Calculated properties

Task: estimate the r2SCAN result for VMnIrNi (space group Pmmm) (+1% uniaxial strain along [100]) (remark: doubtful).
Answer: unit-cell parameter a 3.639 angstrom, b-axis length 3.709 angstrom, lattice parameter c 3.796 angstrom, crystal density 11.56 g/cm^3, mean nearest-neighbour distance 2.598 angstrom and shortest Ir–X distance (X in the first shell) 2.598 angstrom

Q: What does r²SCAN+rVV10 give for h-BN (space group P63/mmc) (started as P63/mmc)?
A: The unit-cell parameter a is 2.502 angstrom, the lattice parameter c is 6.462 angstrom, the crystal density is 2.352 g/cm^3, the mean nearest-neighbour distance is 1.445 angstrom and the minimum B–neighbor distance d_min is 1.445 angstrom.
Experimentally, it has a = 2.504, c = 6.6 Å (hexagonal, graphite-type) and a density of 2.27 g/cm³ (hexagonal, theoretical density).

Q: What does r2SCAN give for intermetallic PdCu2 (space group C2/m) (pressure: 2 GPa)?
A: The unit-cell parameter a is 7.995 angstrom, the b-axis length is 3.774 angstrom, the lattice parameter c is 5.174 angstrom, the crystal density is 10.30 g/cm^3, the mean nearest-neighbour distance is 2.550 angstrom and the shortest Pd–X distance (X in the first shell) is 2.542 angstrom.

Task: estimate the r2SCAN result for Ta7Mo (space group Cmmm) (-1.6% biaxial strain in the (010) plane).
Answer: unit-cell parameter a 6.477 angstrom, b-axis length 13.39 angstrom, lattice parameter c 3.221 angstrom, crystal density 16.20 g/cm^3, mean nearest-neighbour distance 2.804 angstrom and shortest Mo–X distance (X in the first shell) 2.779 angstrom